| formula | space group | system | theory | remark | mean Fermi velocity [×10⁵ m/s] |
|---|---|---|---|---|---|
| B1 scandium monosulfide | - | at the r2SCAN equilibrium geometry | DFT (PBEsol) | - | 7.67 |
| InTaSe2 | P-6m2 | r2SCAN structure | DFT (r2SCAN) | the lattice has imaginary phonons at 295 K in one or more functionals | 6.10 |
| MgGa2 | P63/mmc | r2SCAN structure | r2SCAN+SOC | - | 9.20 |
| Heusler AlHfNi₂ | - | at the r2SCAN equilibrium geometry | DFT (r2SCAN) | - | 4.37 |
| MgAlSi | Pnma | r2SCAN structure, axes b < a < c | DFT (PBEsol) | - | 9.30 |
| boron carbide (B₁₃C₂) | - | at the r2SCAN equilibrium geometry | hybrid DFT (HSE06) | - | 4.37 |
| B1 yttrium arsenide | - | at the r2SCAN equilibrium geometry | DFT (PBEsol) | - | 7.00 |
| LuSi | Cmcm | r2SCAN structure, axes c < a < b | r2SCAN+SOC | - | 5.87 |
| nickelphosphide (trinickel phosphide) | - | at the r2SCAN equilibrium geometry | DFT (PBEsol) | - | 2.39 |
| milotaite (PdSbSe) | - | at the r2SCAN equilibrium geometry | DFT (PBEsol) | - | 4.49 |
| Zn₂Ba | C2/c | r²SCAN geometry, cell setting with c < b < a | DFT (r2SCAN) | in the main functional it relaxed into a higher symmetry | 5.56 |
| L10 HgPt | - | at the r2SCAN equilibrium geometry | DFT (r2SCAN) | - | 12.1 |
| InHg₁₀Ba₃ | Immm | relaxed using the r2SCAN functional, a the shortest axis and c the longest | DFT (r2SCAN) | - | 5.21 |
| IrZr₂ | I4/mcm | at the r2SCAN equilibrium geometry | hybrid DFT (HSE06) | the lattice has imaginary phonons at 295 K in one or more functionals | 4.05 |
| Lu2Mo2C3 | C2/m | r2SCAN structure, axes b < c < a | r2SCAN+SOC | - | 4.05 |
| LuAgSn | P-62m | r2SCAN structure | LAK | - | 5.22 |
| Ni₂LuSi₂ | I4/mmm | at the r2SCAN equilibrium geometry | hybrid DFT (HSE06) | - | 7.07 |
| BaPd2Sb2 | I4/mmm | r2SCAN structure | DFT (PBEsol) | without dispersion, so weakly bound layers or chains may lie too far apart | 7.37 |
| cubic Laves phase Cr₂Ti | - | at the r2SCAN equilibrium geometry | hybrid DFT (HSE06) | - | 6.13 |
| Pd₂SrGe₂ | I4/mmm | at the r2SCAN equilibrium geometry | DFT (r2SCAN) | - | 6.82 |
| NiLaSi₂ | Cmcm | r²SCAN geometry, c < a < b setting | r2SCAN+SOC | - | 5.78 |
| Zn₂Lu | Imma | relaxed using the r2SCAN functional, a the shortest axis and c the longest | hybrid DFT (HSE06) | - | 7.26 |
| BaLi₂Si | Pmmn | DFT-r2SCAN optimised structure, a0 < c0 < b0 | DFT (r2SCAN) | its Fermi surface is small, so slight doping could change this greatly | 2.77 |
| PtLu₂ | Pnma | relaxed using the r2SCAN functional, b the shortest axis and c the longest | DFT (PBEsol) | - | 2.67 |
| L12 Rh₃Ti | - | at the r2SCAN equilibrium geometry | LAK | - | 5.71 |
| W₂As₃ | C2/m | r2SCAN-relaxed structure, b < c < a | DFT (r2SCAN) | - | 3.60 |
| Sn₃Hf₅ | P6₃/mcm | at the r2SCAN equilibrium geometry | hybrid DFT (HSE06) | - | 4.50 |
| zirconium tin carbide MAX phase | - | at the r2SCAN equilibrium geometry | r2SCAN+SOC | - | 7.11 |
| HfPtAl | P-62c | r2SCAN structure | r2SCAN+SOC | - | 2.64 |
| Ta₂Te₃ | C2/m | r2SCAN-relaxed structure, b < c < a | hybrid DFT (HSE06) | without dispersion, so weakly bound layers or chains may lie too far apart | 3.52 |
| YMgPd | P-62m | r2SCAN structure | DFT (PBEsol) | - | 3.54 |
| Tl₂Sr | P6₃/mmc | at the r2SCAN equilibrium geometry | DFT (r2SCAN) | - | 6.58 |